Task: estimate the r²SCAN result for ScZrCu3 in C2/m.
Answer: field gradient Vzz (Sc) -1.01 ×10²¹ V/m², field gradient's asymmetry (Sc) 0.66, quadrupole coupling size (Sc) 5.39 MHz, highest NQR line (Sc) 1.10 MHz, field gradient Vzz (Zr) 5.35 ×10²¹ V/m² and field gradient's asymmetry (Zr) 0.57

Task: estimate the r²SCAN result for ordered Sr0.75Ca0.25Si2 in R32.
Answer: field gradient Vzz (Sr) 3.92 ×10²¹ V/m², field gradient's asymmetry (Sr) 0.05, quadrupole coupling size (Sr) 28.9 MHz, highest NQR line (Sr) 4.82 MHz, field gradient Vzz (Ca) 1.70 ×10²¹ V/m² and field gradient's asymmetry (Ca) 0.00

Task: estimate the r²SCAN result for CaNiZn in Pnma.
Answer: field gradient Vzz (Ca) 0.76 ×10²¹ V/m², field gradient's asymmetry (Ca) 0.93, quadrupole coupling size (Ca) 0.747 MHz, highest NQR line (Ca) 0.145 MHz, field gradient Vzz (Ni) 1.70 ×10²¹ V/m² and field gradient's asymmetry (Ni) 0.60

Task: estimate the r²SCAN result for NbPd2Cu2 in C2/m.
Answer: field gradient Vzz (Nb) 5.44 ×10²¹ V/m², field gradient's asymmetry (Nb) 0.58, quadrupole coupling size (Nb) 42.1 MHz, highest NQR line (Nb) 6.82 MHz, field gradient Vzz (Pd) -5.57 ×10²¹ V/m² and field gradient's asymmetry (Pd) 0.18

Q: What does r²SCAN give for Sr2Rh4Ga3Sn in P-4m2?
A: The field gradient Vzz (Sr) is 0.47 ×10²¹ V/m², the field gradient's asymmetry (Sr) is 0.06, the quadrupole coupling size (Sr) is 3.47 MHz, the highest NQR line (Sr) is 0.578 MHz, the field gradient Vzz (Sn) is -7.45 ×10²¹ V/m² and the field gradient's asymmetry (Sn) is 0.00.

Task: estimate the r²SCAN result for LiSrInF6 in P312.
Answer: field gradient Vzz (Li) -0.056 ×10²¹ V/m², field gradient's asymmetry (Li) 0.00, quadrupole coupling size (Li) 0.054 MHz, highest NQR line (Li) 0.027 MHz, field gradient Vzz (Sr) -2.85 ×10²¹ V/m² and field gradient's asymmetry (Sr) 0.00

Q: What does r²SCAN give for Cs3Li2GaMo4O16 in I-42d?
A: The field gradient Vzz (Li) is 0.017 ×10²¹ V/m², the field gradient's asymmetry (Li) is 0.73, the quadrupole coupling size (Li) is 0.016 MHz, the highest NQR line (Li) is 0.009 MHz, the field gradient Vzz (Ga) is -1.00 ×10²¹ V/m² and the field gradient's asymmetry (Ga) is 0.00.

Q: What does r2SCAN+U give for CoFeAlO4 in P41?
A: The field gradient Vzz (Co) is 10.2 ×10²¹ V/m², the field gradient's asymmetry (Co) is 0.76, the quadrupole coupling size (Co) is 104 MHz, the highest NQR line (Co) is 20.9 MHz, the field gradient Vzz (Fe) is -2.49 ×10²¹ V/m² and the field gradient's asymmetry (Fe) is 0.98.

Task: estimate the r²SCAN result for Ni6SnGe in P4/mmm.
Answer: field gradient Vzz (Sn) 1.91 ×10²¹ V/m², field gradient's asymmetry (Sn) 0.00, field gradient Vzz (Ge) -1.08 ×10²¹ V/m², field gradient's asymmetry (Ge) 0.00, quadrupole coupling size (Ge) 5.09 MHz and highest NQR line (Ge) 0.849 MHz

Task: estimate the r²SCAN result for K2SrOsO5 in Immm.
Answer: field gradient Vzz (K) -3.48 ×10²¹ V/m², field gradient's asymmetry (K) 0.19, quadrupole coupling size (K) 5.08 MHz, highest NQR line (K) 2.56 MHz, field gradient Vzz (Sr) 5.51 ×10²¹ V/m² and field gradient's asymmetry (Sr) 0.51

Q: What does r²SCAN give for CsRbCdH4 in Cmcm?
A: The field gradient Vzz (Cs) is -5.50 ×10²¹ V/m², the field gradient's asymmetry (Cs) is 0.53, the quadrupole coupling size (Cs) is 0.456 MHz, the highest NQR line (Cs) is 0.095 MHz, the field gradient Vzz (Rb) is -1.36 ×10²¹ V/m² and the field gradient's asymmetry (Rb) is 0.87.

Q: What does r²SCAN give for LaCoZn2 in R3m?
A: The field gradient Vzz (La) is -5.01 ×10²¹ V/m², the field gradient's asymmetry (La) is 0.22, the quadrupole coupling size (La) is 25.0 MHz, the highest NQR line (La) is 5.33 MHz, the field gradient Vzz (Co) is 4.60 ×10²¹ V/m² and the field gradient's asymmetry (Co) is 0.29.